Formula, Case, Theory, Remark, Optical permittivity along a, Optical permittivity along b, Optical permittivity along c
perovskite SrTiO3 with 1 In substituting for Ti and 1 H interstitial per 8 formula units, "lowest-energy config. found, stress = 0, SG P1, pseudocubic a ≤ b ≤ c", PBEsol on r2SCAN+rVV10 geometries, this method missed its lab check, 5.69, 5.44, 5.40
anatase TiO2 co-doped with 2 V on Ti and 2 N on O sites per 8 formula units, "most stable of the configurations tested, unstressed, P21 space group, axes in the ideal anatase setting with a ≤ b", DFT-LDA, the same calculation in PBEsol on the r2SCAN+rVV10 structure missed its lab check, 7.65, 7.65, 6.97
anatase TiO2 co-doped with 1 Ba on Ti and 2 F on O sites per 8 formula units, "lowest-energy arrangement identified, zero stress, space group P-42m, ideal anatase cell setting with a ≤ b", DFT-LDA, the same calculation in PBEsol on the r2SCAN+rVV10 structure missed its lab check, 5.61, 5.61, 5.42
rutile TiO2, "(110) film at -3% biaxial strain, space group Imma, the ideal rutile cell's axes a ≤ b", DFT (PBEsol), the same calculation in PBEsol on the r2SCAN+rVV10 structure missed its lab check; functionals give different space groups, 6.76, 6.76, 8.20
"TiO2:Al (rutile, 2 Al_Ti + 1 V_O in 16 f.u.)", "epitaxial (101) film at a biaxial strain of +2%, most stable of the arrangements tested, P1 structure, in the ideal rutile frame", DFT (PBEsol), the same calculation in PBEsol on the r2SCAN+rVV10 structure missed its lab check; the rutile cell can't hold a distortion that may lower it; for one orientation of the dopants, 5.93, 5.97, 7.36
rutile TiO2, "(110) film clamped to the lattice of MoO2, space group Imma, the ideal rutile cell's axes a ≤ b", DFT-LDA, the same calculation in PBEsol on the r2SCAN+rVV10 structure missed its lab check, 6.48, 6.48, 8.28
Be-alloyed rock-salt MgO containing 4 Be in place of Mg per 16 formula units, "one quasi-random cell, (001) film clamped to the lattice of NbN, space group P1, pseudocubic axes a ≤ b", DFT-LDA, the same calculation in PBEsol on the r2SCAN+rVV10 structure missed its lab check; the rock-salt cell is far from its ideal form, 3.15, 3.16, 3.08
perovskite compound LaScO3, "epitaxial (001) film, -3% in-plane biaxial strain, P21/m symmetry, axes apc ≤ bpc", PBEsol on r2SCAN+rVV10 geometries, this method missed its lab check, 5.17, 5.03, 5.16
"SrTiO3 (perovskite, 4 f.u. cell, 1 Hf in place of Ti)", "(111) layer, 0% equibiaxial strain, P1 space group, pc axes a ≤ b ≤ c", PBEsol on r2SCAN+rVV10 geometries, this method missed its lab check; for one orientation of the dopants, 5.60, 5.61, 5.50
perovskite compound BaTiO3, "coherent (110) layer, biaxial misfit strain um = +2%, Cm phase, pseudo-cubic axes ordered a ≤ b", DFT-LDA, the same calculation in PBEsol on the r2SCAN+rVV10 structure missed its lab check, 6.05, 6.03, 5.77
rutile TiO2, "film orientation: (101), in-plane lattice: clamped to RhO2, space group: P21/c, axes: ideal rutile cell", PBEsol on r2SCAN+rVV10 geometries, this method missed its lab check, 7.60, 7.38, 8.78
Sr-alloyed rock-salt MgO containing 2 Sr in place of Mg per 16 formula units, "one quasi-random cell, stress-free, space group Fmmm, pseudocubic axes a ≤ b ≤ c", PBEsol on r2SCAN+rVV10 geometries, this method missed its lab check, 3.40, 3.40, 3.40
"SrTiO3 (perovskite, 8 f.u. cell, 1 Ce in place of Ti)", "stress-free, space group R3, pseudocubic axes a ≤ b ≤ c", DFT (PBEsol), the same calculation in PBEsol on the r2SCAN+rVV10 structure missed its lab check, 5.60, 5.60, 5.60
"Mg-doped, O-deficient anatase TiO2 (1 Mg_Ti + 1 V_O in 16 f.u.)", "zero-stress geometry in Pm, lowest-energy atomic arrangement found, directions of the perfect anatase cell, taking a ≤ b", DFT-LDA, the same calculation in PBEsol on the r2SCAN+rVV10 structure missed its lab check, 6.44, 6.16, 5.89
anatase TiO2 with 1 Nd for Ti and 1 F for O in 8 formula units, "lowest arrangement found, stress-free, space group Cm, the ideal anatase cell's axes a ≤ b", DFT-LDA, the same calculation in PBEsol on the r2SCAN+rVV10 structure missed its lab check, 5.75, 6.28, 5.73
"TiO2:Al (rutile, 2 Al_Ti + 1 V_O in 16 f.u.)", "lowest-energy config. found, fully strained (101) epi film on RuO2, SG P1, ideal rutile a, b, c axes", PBEsol on r2SCAN+rVV10 geometries, this method missed its lab check; the rutile cell can't hold a distortion that may lower it; for one orientation of the dopants, 6.37, 6.20, 7.68
perovskite SrTiO3 with 1 Al for Ti and 1 Nb for Ti in 4 formula units, "lowest arrangement found, stress-free, space group P4/m, pseudocubic axes a ≤ b ≤ c", PBEsol on r2SCAN+rVV10 geometries, this method missed its lab check, 5.48, 5.48, 5.57
a (101) superlattice of rutile TiO2 and GeO2, "1 and 1 cation planes in turn, stress-free, space group P21/c, the ideal rutile cell's axes", DFT (PBEsol), the same calculation in PBEsol on the r2SCAN+rVV10 structure missed its lab check, 5.91, 5.92, 6.75
"SrTiO3/CaTiO3 superlattice (perovskite structure, (111) orientation)", "1 and 1 cation planes in turn, stress-free, space group Pmn21, pseudocubic axes a ≤ b ≤ c", PBEsol on r2SCAN+rVV10 geometries, this method missed its lab check, 6.30, 6.22, 6.22
"TiO2 (rutile phase, 8-f.u. supercell, 2 Ti replaced with Ge)", "one quasirandom arrangement, vanishing stress tensor, sp. gr. Cm, ideal rutile crystal axes labeled so that a ≤ b", PBEsol on r2SCAN+rVV10 geometries, this method missed its lab check, 6.61, 6.61, 7.71
"SrTiO3 (perovskite, 4 f.u. cell, 1 Ba in place of Sr)", "epitaxial (001) film, -1% in-plane biaxial strain, P4mm symmetry, axes apc ≤ bpc", PBEsol on r2SCAN+rVV10 geometries, this method missed its lab check; for one orientation of the dopants, 6.31, 6.31, 5.83
perovskite SrSnO3, "(001) film at +2% biaxial strain, space group Pnma, pseudocubic axes a ≤ b", DFT-LDA, the same calculation in PBEsol on the r2SCAN+rVV10 structure missed its lab check, 4.51, 4.51, 4.41
Sc-doped rutile TiO2 (3 Sc on Ti sites and 1 on interstitial sites per 16 f.u.), "most stable configuration found, cell and ions fully relaxed, P1 symmetry, ideal rutile axes (a ≤ b)", DFT-LDA, the same calculation in PBEsol on the r2SCAN+rVV10 structure missed its lab check; the rutile cell can't hold a distortion that may lower it, 6.04, 5.95, 7.08
rutile TiO2, "(101) film strained 25% of the way to the lattice of SnO2, space group P1, the ideal rutile cell's axes", r2SCAN+rVV10, "not checked against measurements; its symmetry isn't settled; from finite fields, so perhaps 2-3% low", 6.24, 6.21, 7.61
rutile TiO2 with 1 Gd for Ti and 1 interstitial H in 8 formula units, "lowest arrangement found, stress-free, space group P1, the ideal rutile cell's axes a ≤ b", PBEsol on r2SCAN+rVV10 geometries, this method missed its lab check, 6.18, 6.18, 6.99
perovskite SrTiO3, "stress-free, space group R3c, pseudocubic axes a ≤ b ≤ c", DFT (PBEsol), the same calculation in PBEsol on the r2SCAN+rVV10 structure missed its lab check; its symmetry isn't settled, 6.17, 6.17, 6.15
NaCl-type BeO, "stress-free, space group Fm-3m, pseudocubic axes a ≤ b ≤ c", DFT (PBEsol), the same calculation in PBEsol on the r2SCAN+rVV10 structure missed its lab check; the rock-salt cell is probably only metastable, 3.71, 3.71, 3.71
Al-doped rutile TiO2 with 4 Al replacing Ti and 2 O vacancies per 12 formula units, "lowest arrangement found, stress-free, space group Pmma, the ideal rutile cell's axes a ≤ b", DFT (PBEsol), the same calculation in PBEsol on the r2SCAN+rVV10 structure missed its lab check, 5.00, 5.00, 5.94
"CaTiO3 (perovskite, 8 f.u. cell, 2 Zr in place of Ti)", "stress-free P21 structure, one SQS configuration, axes of the pseudocubic cell with a ≤ b ≤ c", PBEsol on r2SCAN+rVV10 geometries, this method missed its lab check; functionals give different space groups, 5.75, 5.68, 5.54
a (111) superlattice of rock-salt SrO and BaO, "1 and 1 cation planes in turn, stress-free, space group R-3m, pseudocubic axes a ≤ b ≤ c", PBEsol on r2SCAN+rVV10 geometries, this method missed its lab check, 4.12, 4.12, 4.12
a (111) superlattice of perovskite SrTiO3 and BaTiO3, "3 and 1 cation planes in turn, stress-free, space group Cm, pseudocubic axes a ≤ b ≤ c", DFT (PBEsol), the same calculation in PBEsol on the r2SCAN+rVV10 structure missed its lab check; its symmetry isn't settled, 6.19, 6.14, 6.11
perovskite SrTiO3 with 1 Ca substituting for Ti and 1 O vacancy per 4 formula units, "lowest-energy configuration found, zero stress, space group Cm, pseudocubic axes with a ≤ b ≤ c", DFT (PBEsol), the same calculation in PBEsol on the r2SCAN+rVV10 structure missed its lab check; the perovskite cell is partly reconstructed, 4.83, 4.77, 4.53